Computed values

Ca₄Cu₂P₃I (space group #164)
functional: hybrid DFT (HSE06)
calculated band gap: 1.00 eV

ZrP₂S₆ (space group #84)
functional: an optimally tuned hybrid with spin-orbit coupling
calculated band gap: 3.00 eV